Compound  Case  Functional  Remark  Oxygen K-edge photoabsorption cross section at peak 1 of 3 [Mb]  O K-edge XAS peak cross-section (peak 2 of 3) [Mb]  O K-edge NEXAFS cross section at the 3rd of 3 maxima [Mb]
amorphous InGaZnO4  O atom (neighbours Ga at 1.86 Å (which has 4 O), Zn at 2.02 Å (4 O), In at 2.19 Å (5 O), In at 2.26 Å (6 O); 2.57 Å from the defect) at an O vacancy (charge 0; the missing O was bonded to 2 In, 1 Ga and 1 Zn; nearest metals In at 2.1 Å, Zn at 2.2 Å, In at 2.3 Å, Ga at 2.4 Å and Zn at 3.3 Å), 1 eV broadening, energy scale calibrated to ZnO's measured peak  r2SCAN with half a core hole  not checked against measurements; a learned potential made the glass  1.17  0.95  0.82